{"compound": "BaHfF6", "space_group": "Cmme", "method": "r2SCAN+rVV10", "total magnetic moment per atom [μB per atom]": 0.00}
{"compound": "Na2SiO2Te", "space_group": "P21", "method": "DFT-r2SCAN", "total magnetic moment per atom [μB per atom]": 0.00}
{"compound": "AlBO3", "space_group": "Pna21", "method": "DFT-r2SCAN", "total magnetic moment per atom [μB per atom]": 0.00}
{"compound": "Y2AlCrO6", "space_group": "P21/c", "method": "r2SCAN+U", "remark": "the magnetic order is undecided", "total magnetic moment per atom [μB per atom]": 0.00}